Formula, Space group, System, Functional, Lowest optical phonon at Γ (negative if imaginary) by a learned potential [cm⁻¹], Highest phonon at Γ without the LO shift by a learned potential [cm⁻¹], Lowest phonon among the waves that double the cell (negative if imaginary) by a learned potential [cm⁻¹], "Most imaginary phonon (negative, or 0 if there is none) by a learned potential [cm⁻¹]", Top of the phonon spectrum by a learned potential [cm⁻¹], Mean phonon frequency by a learned potential [cm⁻¹]
Al2CaCd2, "I4/mmm, no. 139", element: Ca, "PET-MAD, harmonic (on a structure that the potential relaxed and DFT didn't)", 84, 369, 47, 0, 378, 154